HfTi2ZnN (space group No. 123) | r2SCAN | N(E_F) with SOC: 0.53 per eV per atom | SOC-corrected cohesive energy: 5.24 eV/atom
MgAuZn2 (space group No. 59) | r2SCAN | N(E_F) with SOC: 0.20 per eV per atom